NV⁻ in 3C-SiC with cap Ge+Ge+Ge at (−2, −2, +0.5)% strain was studied in ΔSCF r2SCAN with transition dipole from the orbitals, where its excited-state radiative lifetime equals 41.0 ns.